Computed values

ordered Hf0.5Zr0.5B2 (Pmma), 2/2 SL | GGA-PBEsol | electron-phonon coupling constant λ: 0.118 | electronic mean free path at room temperature: 49.20 nm
Ca4Cu intermetallic (Pm-3m) | r²SCAN | electron-phonon coupling constant λ: 0.165 | electronic mean free path at room temperature: 14.97 nm
V3Ru intermetallic (Cmcm), using the Ti3Ru cell parameters | r²SCAN | electron-phonon coupling constant λ: 0.328 | electronic mean free path at room temperature: 7.037 nm
Nb6RhNi intermetallic (Pm-3) | r²SCAN | electron-phonon coupling constant λ: 0.510 | electronic mean free path at room temperature: 2.811 nm
RuO2 (P42/mnm), +1% biaxial strain in the (110) plane | GGA-PBEsol | electron-phonon coupling constant λ: 0.794 | electronic mean free path at room temperature: 4.384 nm
ordered W0.5Mo0.5Ru2Ir (Amm2) | r²SCAN | electron-phonon coupling constant λ: 0.358 | electronic mean free path at room temperature: 8.726 nm
ordered W0.5Mo0.5Pt (Cmmm) | r²SCAN (remark: doubtful) | electron-phonon coupling constant λ: 0.630 | electronic mean free path at room temperature: 4.558 nm
C6Si4TaTi (P3m1), -1.2% equibiaxial strain in (10-10) | GGA-PBEsol (remark: doubtful) | electron-phonon coupling constant λ: 0.574 | electronic mean free path at room temperature: 2.838 nm
magnesium gold antimonide MgAuSb (F-43m), using the MgPtSb cell parameters | r²SCAN (remark: doubtful) | electron-phonon coupling constant λ: 0.124 | electronic mean free path at room temperature: 33.66 nm
HfTi2 intermetallic (P6/mmm) | r²SCAN (remark: doubtful: two programs disagree under PBEsol) | electron-phonon coupling constant λ: 0.426
titanium iridium silicide Ti2IrSi2 (Immm) | r²SCAN | electron-phonon coupling constant λ: 0.688 | electronic mean free path at room temperature: 2.641 nm
zirconium palladium silicide Zr2PdSi2 (Immm) | r²SCAN | electron-phonon coupling constant λ: 0.308 | electronic mean free path at room temperature: 6.946 nm
C54 TiSi2 (Fddd), +1% biaxial strain in the (010) plane | r²SCAN | electron-phonon coupling constant λ: 0.308 | electronic mean free path at room temperature: 11.39 nm
L12 Pt3In (Pm-3m) | r²SCAN | electron-phonon coupling constant λ: 0.433 | electronic mean free path at room temperature: 5.472 nm
Pt3Li2 intermetallic (P-3m1) | GGA-PBEsol (remark: doubtful: the result may have an error that comes from the set-up or the analysis) | electron-phonon coupling constant λ: 1.155
RhNiZn2 intermetallic (Fm-3m) | GGA-PBEsol | electron-phonon coupling constant λ: 0.077 | electronic mean free path at room temperature: 35.45 nm
potassium tin niobium oxide K2SnNbO6 (Fm-3m) | r²SCAN (remark: doubtful) | electron-phonon coupling constant λ: 0.122 | electronic mean free path at room temperature: 7.154 nm
CaAl2La intermetallic (Fm-3m) | r²SCAN (remark: doubtful: two programs disagree under PBEsol) | electron-phonon coupling constant λ: 0.747
AlAgCu2 intermetallic (P2/m), using the NiAgCu2 cell parameters | GGA-PBEsol | electron-phonon coupling constant λ: 0.271 | electronic mean free path at room temperature: 18.17 nm
NbMo3 intermetallic (P42/mmc) | GGA-PBEsol (remark: doubtful) | electron-phonon coupling constant λ: 0.569
TaMoIrPt intermetallic (Pmmm) | r²SCAN | electron-phonon coupling constant λ: 0.314 | electronic mean free path at room temperature: 12.11 nm
platinum gallium germanide PtGaGe (F-43m) | r²SCAN (remark: doubtful: two programs disagree under PBEsol) | electron-phonon coupling constant λ: 0.641
WMoRu3Rh3 intermetallic (Amm2) | r²SCAN | electron-phonon coupling constant λ: 0.306 | electronic mean free path at room temperature: 10.15 nm
LaZnAl (Imma) | r²SCAN | electron-phonon coupling constant λ: 0.595 | electronic mean free path at room temperature: 4.854 nm